First-principles data

When cleavage fracture on a (111) plane decorated with Zr_Cu substitutional defects in Cu in Fm-3m, #225 (1 Zr per 4 primitive in-plane unit cells (planar density 4.52 × 10¹⁴ cm⁻²), electrically neutral cell, fracture plane between layers initially 2.06 Å apart) is calculated with PBEsol on rescaled r²SCAN geometries (remark: not checked against measurements), the relaxed work of separation (both faces together) is 2.72 J/m².

We ran transition-state theory on optB88-vdW//r²SCAN+rVV10 on the reaction N-H* + SiHCl3 → N-SiHCl2* + HCl on amorphous Si2N2O substrate exposing 1.7 NH2, 3.4 OH and 3.4 NH sites per square nanometer (1.18 nm² surface unit cell, gas-phase pressure of 10 Pa) (remark: r2SCAN+rVV10 missed its lab check on sticking probabilities; includes a surface proton's move; its edge-sharing tetrahedra may be unusually reactive; one patch of a glass that a learned potential made; the product isn't quite the equation's; the slab has a lower form; with estimated vibrations) and found that its log10 of the net rate per site in s⁻¹, ignoring competing reactions (150 °C) is -0.5, its log10 of the net rate per site in s⁻¹, ignoring competing reactions (250 °C) is -0.5, its log10 of the net rate per site in s⁻¹, ignoring competing reactions (350 °C) is -0.5 and its log10 of the net rate per site in s⁻¹, ignoring competing reactions (450 °C) is -0.5.

We ran r²SCAN on Ni interstitial at the Ga-core 30° Shockley partial dislocation in GaAs in F-43m, #216 (Burgers vector 1/6⟨112⟩, line along ⟨110⟩, glide plane (111), core structure: glide set, with its core atoms paired along the line, one defect per 16.0 Å of line) (remark: this method missed its lab check in Si) and found that its binding energy to the dislocation (positive if they attract, charge 0) is 0.59 eV and its binding energy to the dislocation (positive if they attract, charge +1) is 0.65 eV.

When the reaction RhF6* + SiCl3* → RhF5* + SiCl3F* on Si-terminated MnP-type RhSi(011) (axes b < a < c) is calculated with optB88-vdW//rev-vdW-DF2 (remark: the same calculation in rev-vdW-DF2 missed its lab check; no saddle, as the path falls straight to the products; further bonds break past the saddle), the energy of the proposed path's top above the separately adsorbed reactants is 0.80 eV.